{"formula": "4H-SiC", "case": "nearest-neighbor Cl_C–F_i pair, on the hexagonal site of C, net spin 1 μB at charge +1 and 0 μB at charge 0", "xc": "hybrid DFT (HSE06)", "remark": "such energies were too low in their lab check", "vertical emission energy for radiative electron capture at charge state +1 [eV]": 0.35, "vertical absorption energy for exciting an electron from the defect at charge 0 to the conduction band [eV]": 1.04, "vertical optical emission energy, defect to valence band, charge 0 before capture [eV]": 2.10, "Franck-Condon photoionization energy for hole release from charge +1 [eV]": 2.79}
{"formula": "gallium zinc oxide (amorphous, 1 Ga per 1 Zn)", "case": "Zn atom (bonded to 4 O; 2.95 Å from the defect) at an O vacancy (charge 0; the missing O was bonded to 2 Ga and 1 Zn; nearest metals Ga at 1.6 Å, Zn at 1.7 Å, Ga at 2.8 Å, Zn at 3.0 Å and Ga at 3.2 Å)", "xc": "HSE06 on r2SCAN geometries", "remark": "such values missed their lab check; a learned potential made the glass", "electric quadrupole interaction constant C_Q(⁶⁷Zn) [MHz]": 14.4}
{"formula": "4H-SiC:Se (P63mc, [Se] = 1.3×10²¹ cm⁻³, 2.78% of Si sites)", "case": "periodic array of neutral dopants, site beside 4 C (quasi-cubic), at the undoped r2SCAN lattice, site symmetry 3m, no spin-orbit coupling", "xc": "HSE06 on r2SCAN geometries", "remark": "not checked against measurements; another form is close in energy, and other methods may prefer it", "VBM energy of the doped crystal relative to the pristine VBM, after alignment at the host cores [eV]": -0.054, "spectral weight retained by the valence band edge [%]": 98, "fraction of the valence band edge state on selenium [%]": 0.6, "host-core-aligned shift of the conduction band minimum (CBM) with doping [eV]": -0.107, "unfolded weight at the conduction band edge E_c [%]": 89, "Se character of the CBM [%]": 13}
{"formula": "bare Rh(111)", "case": "ordered monolayer of the carboxylic acid C7H5F9O2 (R-COOH → RCOO* + ½ H2, R = 1H,1H,2H,2H-perfluorohexyl), 2.3 molecules per nm², 1 per cell", "xc": "optB88-vdW on rev-vdW-DF2 geometries", "remark": "not checked against measurements", "monolayer formation energy per molecule from the uncoated substrate and the vapor (negative values favorable) [eV]": -1.50}
{"formula": "clean molybdenum (110) surface", "case": "ordered monolayer of the carboxylic acid C11H5F17O2 (R-COOH → RCOO* + ½ H2, R = 1H,1H,2H,2H-perfluorodecyl), 2.86 molecules per nm², 1 per cell", "xc": "optB88-vdW on rev-vdW-DF2 geometries", "remark": "this kind of calculation missed its lab check; such changes were mostly too negative; noisy by about 0.05 eV; a carboxylate has bent over, and binds through its carbon too", "work function shift ΔΦ on coating [eV]": 0.24}
{"formula": "the gas-phase dissociative ionization e⁻ + CrO2H(NMe2) → Cr(O)H(NMe2) + O⁺ + 2 e⁻", "xc": "PBE0-D3(BJ)//ωB97X-D3(BJ)", "remark": "not checked against measurements; the double hybrid and the other functionals disagree", "thermodynamic threshold energy at 0 K [eV]": 18.71}
{"formula": "gallium zinc oxide (amorphous, 1 Ga per 2 Zn)", "case": "O atom (bonded to 4 Zn; 3.81 Å from the defect) at interstitial H (charge +1; as a hydroxyl; nearest metals Ga at 2.5 Å, Zn at 2.5 Å, Zn at 2.8 Å, Ga at 3.0 Å and Zn at 3.3 Å)", "xc": "HSE06 on r2SCAN geometries", "remark": "such values missed their lab check; a learned potential made the glass; includes a lasting rearrangement of the glass; the sign means little, as η is near 1", "¹⁷O quadrupolar coupling constant C_Q [MHz]": 2.07}
{"formula": "surface-fluorinated (-111)-oriented monoclinic HfO2 (fluorine areal density 18.3 nm⁻²)", "case": "C atom (bonded to H and 2 C; one of 3 alike) of intact adsorbed pyridine, coverage 0.76 per nm²", "xc": "r2SCAN ΔSCF on r2SCAN+rVV10 geometries", "remark": "not checked against measurements; the surface is metastable, as it has a lower form; a bond of the surface opens", "shift in C 1s binding energy relative to C with H and 2 C neighbours in gas-phase pyridine, averaged over 3 such atoms [eV]": 0.59, "initial-state part of the C 1s shift (relative to C bonded to H and 2 C in gaseous pyridine, a mean over 3 such atoms) [eV]": 1.63, "final-state (screening) part of the C 1s shift (relative to C bonded to H and 2 C in gaseous pyridine, a mean over 3 such atoms) [eV]": -1.04}
{"formula": "the gas-phase protolysis Ir(NH2)F5 + NH3 → Ir(NH2)2F4 + HF", "xc": "ωB97X-D3(BJ)", "entropy of reaction at 298 K and 1 bar [J/(mol K)]": -12.4, "vibrational zero-point term in Δ_rH [kJ mol⁻¹]": -5.6}
{"formula": "amorphous In-Zn oxide (In:Zn = 1:1)", "case": "In atom (bonded to 6 O at 2.10 to 2.22 Å), defect-free, quenched sample 7", "xc": "DFT (r2SCAN)", "remark": "such values missed their lab check, which had only other elements; a learned potential made the glass", "¹¹⁵In C_Q [MHz]": 104, "asymmetry η_Q of the quadrupole coupling tensor": 0.22}
{"formula": "c-[C(O)CH2CH2CHCHCH2CH2CH]* + O* → c-[C(O)CH2CH2CCHCH2CH2CH]* + OH* on Pt(111)", "xc": "harmonic transition-state theory on optB88-vdW//rev-vdW-DF2", "remark": "the same calculation in rev-vdW-DF2 missed its lab check on barriers", "base-10 logarithm of the per-site forward rate constant in s⁻¹ at 200 °C and unit coverages": 2.6, "base-10 logarithm of the per-site forward rate constant in s⁻¹ at 300 °C and unit coverages": 4.5, "base-10 logarithm of the per-site forward rate constant in s⁻¹ at 400 °C and unit coverages": 5.8, "log10 of the site-normalized backward rate constant in s⁻¹ at unit coverages, 300 °C": 4.4}
{"formula": "neighbouring pair of O_Te substitutions in the same Te sublayer of a free-standing 2H-MoTe2 monolayer", "xc": "hybrid DFT (HSE06)", "remark": "such values missed their lab check", "charge-state transition level (0/+1) referenced to the VBM [eV]": -0.15, "charge-state transition level (0/+1) under the CBM [eV]": 1.72, "(+1/0) charge transition level relative to the vacuum level [eV]": -5.36, "charge-state transition level (-1/0) referenced to the VBM [eV]": 1.34, "charge-state transition level (-1/0) under the CBM [eV]": 0.23, "(0/-1) charge transition level relative to the vacuum level [eV]": -3.87}
{"formula": "indium zinc oxide (amorphous, 1 In per 2 Zn)", "case": "Zn atom (bonded to 4 O; 2.94 Å from the defect) at an O vacancy with one H 2.9 Å away (charge -1; as H on metal; the missing O was bonded to 4 Zn; the metals nearest to the vacant site are Zn at 1.5 Å, Zn at 1.6 Å, Zn at 1.8 Å, Zn at 2.3 Å and Zn at 3.2 Å)", "xc": "LAK on r2SCAN geometries", "remark": "such values missed their lab check; a learned potential made the glass; it may ionize in a larger cell; metals trap two of the electrons, and in HSE06 such forms are almost never as stable as charge +1", "electric quadrupole interaction constant C_Q(⁶⁷Zn) [MHz]": 35.3}
{"formula": "gas-phase dissociative electron attachment e⁻ + Sb(SMe)3 → Sb(SMe)2⁻ + SMe", "xc": "B2GP-PLYP-D3(BJ)//ωB97X-D3(BJ)", "remark": "not checked against measurements", "thermodynamic threshold energy at 0 K [eV]": 0.69}
{"formula": "a free-standing (0001) film of 6 cation layers cut from wurtzite (P63mc) ZnO", "case": "2×2 cell, with 1 × (F⁻ added on the positive face and H⁺ added on the negative face) per 36 Å² cell", "xc": "r2SCAN+rVV10", "remark": "not checked against measurements", "effective co-ordination number of cation layer 1, counting inwards from the face with positive bound polarisation charge": 3.5, "effective co-ordination number of cation layer 2, counting inwards from the face with positive bound polarisation charge": 3.8, "effective co-ordination number of cation layer 3, counting inwards from the face with positive bound polarisation charge": 3.8, "effective co-ordination number of cation layer 4, counting inwards from the face with positive bound polarisation charge": 3.8, "effective co-ordination number of cation layer 5, counting inwards from the face with positive bound polarisation charge": 3.8, "effective co-ordination number of cation layer 6, counting inwards from the face with positive bound polarisation charge": 3.7}
{"formula": "gas-phase dissociative ionization e⁻ + MnCp(CO)2(PH3) → Mn(CO)2(PH3)⁺ + Cp + 2 e⁻", "xc": "PBE0-D3(BJ)//ωB97X-D3(BJ)", "remark": "not checked against measurements; the double hybrid and the other functionals disagree", "thermodynamic threshold energy at 0 K [eV]": 10.10}
{"formula": "surface-hydroxylated (0001) α-Al2O3 (areal density of bridging OH = 15.3 nm⁻²)", "case": "C atom (in a molecule with no bond to the surface; bonded to 3 H and N; one of 4 alike) of intact adsorbed Hf(NEtMe)4, coverage 0.73 per nm²", "xc": "HSE06 ΔSCF on r2SCAN+rVV10 geometries", "remark": "its lab check passed, but had no case like this", "binding energy E_b of the carbon 1s level with respect to the vacuum level of the surface without adsorbates (calibrated to one measured line) [eV]": 290.01}
{"formula": "AlSb", "sg": "F-43m", "case": "in shear on (111) along [11-2], other stresses relaxed", "xc": "DFT (r2SCAN)", "d_min(Al–Sb) at peak stress (neighbor pairs of the unstrained lattice) [Å]": 2.66, "max. Al-Sb interatomic distance at max. stress (zero-strain neighbor list) [Å]": 2.74}
{"formula": "dissociation of adsorbed Ir(CH2CHCH2)3 into adsorbed Ir(CH2CHCH2)2(CH2CCH2) and H on CH2CHCH2-precovered Ir(111) (3.1 CH2CHCH2 per nm²)", "case": "1.61 nm² cell", "xc": "optB88-vdW//rev-vdW-DF2", "remark": "the same calculation in rev-vdW-DF2 missed its lab check on clean surfaces' barriers", "activation barrier relative to the adsorbed reactant [eV]": 0.73}
{"formula": "bare Au(111)", "case": "ordered monolayer of the sulfonic acid C8H18O3S (R-SO3H → RSO3* + ½ H2, R = octyl), 3.92 molecules per nm², 2 per cell", "xc": "rev-vdW-DF2", "remark": "this kind of calculation missed its lab check; without the herringbone reconstruction", "height of the monolayer's topmost atom above that of the uncoated surface, excluding hydrogen atoms [Å]": 10.4}
{"formula": "amorphous In-Ga-Zn oxide (In:Ga:Zn = 2:3:1)", "case": "In atom (bonded to 4 O; 3.41 Å from the defect) at an O vacancy with one H 2.5 Å away (charge -1; as H on metal; the missing O was bonded to 2 In, 1 Ga and 1 Zn; the metals nearest to the vacant site are In at 1.6 Å, Ga at 1.7 Å, Zn at 2.3 Å, In at 2.6 Å and In at 3.5 Å)", "xc": "DFT (r2SCAN)", "remark": "not checked against measurements; a learned potential made the glass; metals trap two of the electrons, and in HSE06 such forms are almost never as stable as charge +1; without the cell's charged background, about 0.2 eV higher per unit of positive charge; with the core hole its sign may differ", "initial-state In 1s binding energy relative to the average for indium in the defect-free film [eV]": 0.40, "ΔE_B(In 1s, initial state) with respect to the same site in the defect-free cell [eV]": -0.11}
{"formula": "gas-phase reaction Rh(NH2)2F4 + NH3 → Rh(NH2)3F3 + HF", "xc": "PW6B95-D3(BJ)//ωB97X-D3(BJ)", "remark": "the same calculation in ωB97M-V missed its lab check on transition metals' reaction enthalpies; spin-contaminated", "ΔH_r(T = 298 K) [kJ mol⁻¹]": -32.8}
{"formula": "Hf", "sg": "P6_3/mmc", "case": "in shear on (0001) along [2-1-10], other stresses relaxed", "xc": "DFT (r2SCAN)", "shortest Hf–Hf bond length at peak stress among bonds present in the unstrained crystal [Å]": 2.97, "longest Hf–Hf bond length at peak stress (bonds as defined in the unstrained crystal) [Å]": 3.41}
{"formula": "β-Si3N4", "sg": "P6_3/m", "case": "nearest-neighbor P_Si–Ti_Si pair, in its lowest form at each charge", "xc": "hybrid DFT (HSE06)", "remark": "the supercell may bias an open shell's anisotropy; not checked against measurements", "hydrostatic strain-induced shift in formation energy for charge state q = -2 at ΔV/V = -1.5%, with E_F at the valence band maximum [meV]": 266, "hydrostatic strain-induced shift in formation energy for charge state q = -2 at ΔV/V = +1.5%, with E_F at the valence band maximum [meV]": -281, "formation energy at -2% (001) biaxial strain relative to the unstrained crystal, charge state -2, Fermi level at the valence band maximum [meV]": 592, "formation energy at +2% (001) biaxial strain relative to the unstrained crystal, charge state -2, Fermi level at the valence band maximum [meV]": -791, "ΔE_form (-1% strain, uniaxial stress ∥ [100], q = -2, E_F at VBM, most stable orientation) [meV]": 46, "ΔE_form (+1% strain, uniaxial stress ∥ [100], q = -2, E_F at VBM, most stable orientation) [meV]": -206}